Simulation summary

When Rh on W's site in 2H-WS2 (P63/mmc) is calculated with DD-RSH-CAM, the d_min(Rh–S), q = -2 is 2.28 Å and the magnitude of the Rh displacement from its lattice site for defect charge -2 is 0.61 Å.
When the point defect Rh_Mo in 2H-molybdenum disulphide (P63/mmc) is calculated with DD-RSH-CAM, the d_min(Rh–S), q = +1 is 2.32 Å, the magnitude of the Rh displacement from its lattice site for defect charge +1 is 0.27 Å, the d_min(Rh–S), q = 0 is 2.26 Å, the magnitude of the Rh displacement from its lattice site for defect charge 0 is 0.48 Å, the d_min(Rh–S), q = -1 is 2.27 Å and the magnitude of the Rh displacement from its lattice site for defect charge -1 is 0.55 Å.